First-principles data

* F/TiN(111) (1 ML, adsorbed at the next-layer N sites), reaction F* + MoOCl4 → Cl* + MoOFCl3, 0.93 nm² cell: r2SCAN+rVV10 (remark: this method missed its lab check on barriers; a lower path may exist; a structure isn't fully relaxed; includes a rearrangement of the surface; its electronic state is in doubt; other bonds change too; the path was followed in a higher electronic state; the saddle may be that of another motion) activation barrier relative to the adsorbed state 0.38 eV
* monoclinic HfO2(-111) hydroxylated to 2.3 OH/nm² at terminal sites and 2.3 OH/nm² at bridging sites, reaction Hf(NEtMe)4 → Hf(NEtMe)3* + NEtMe* (with further changes of bonds; Hf(NEtMe)4 = tetrakis(ethylmethylamido)hafnium), 1.31 nm² cell: r2SCAN+rVV10 (remark: this method missed its lab check on barriers; crowded by its periodic images) activation barrier relative to the adsorbed state 0.74 eV, transition-state energy relative to the separated reactants -1.76 eV
* clean (10-10) facet of Ru, reaction MoOCl4 → MoCl4* + O*, 0.92 nm² cell: RPBE//r2SCAN+rVV10 (remark: r2SCAN+rVV10 missed its lab check on barriers; a bond of the adsorbed molecule is much longer than in the gas; a higher saddle may lie on the way; its electronic state is in doubt; r2SCAN+rVV10's magnetism here may be an artefact) activation barrier relative to the adsorbed state 0.63 eV
* NH2/H-terminated Si(100)-(2×1) (one of each per dimer, all NH2 on the same side of the dimer row), reaction N-H* + RuO4 → N-RuO3(OH)*, 1.18 nm² cell: rev-vdW-DF2//r2SCAN+rVV10 (remark: r2SCAN+rVV10 missed its lab check on barriers; a lower, reacted state exists; an electron probably moves on adsorption) activation barrier relative to the adsorbed state 1.07 eV
* methylated amorphous SiO2 with 2.8 Si-CH3/nm² and 1.4 OH/nm² (model of SiOCH), reaction C3H9Si* + HNMe2 → C5H15NSi + H* (HNMe2 = dimethylamine) at a full inhibitor layer of (dimethylamino)trimethylsilane (bound by SiMe3(NMe2) + H* → SiC3H9* + C2H7N; 0.7 per nm²), 1.45 nm² cell: ωB97M-V//r2SCAN+rVV10 (remark: r2SCAN+rVV10 missed its lab check on layers' densities and losses; a higher saddle may lie on the way; one patch of a glass that a learned potential made; the slab may have a lower form) activation barrier relative to the adsorbed state 1.08 eV, transition-state energy relative to the separated reactants 0.71 eV
* β-Si3N4(0001) with Si-H and NH surface densities of 6.0 and 6.0 nm⁻², reaction Si-H* + Hf(NMe2)4 → Si-NMe2* + HfH(NMe2)3 (Hf(NMe2)4 = tetrakis(dimethylamido)hafnium), 1.50 nm² cell: HSE06-D3(BJ)//r2SCAN+rVV10 (remark: r2SCAN+rVV10 missed its lab check on barriers) activation barrier relative to the adsorbed state 1.28 eV, transition-state energy relative to the separated reactants 0.30 eV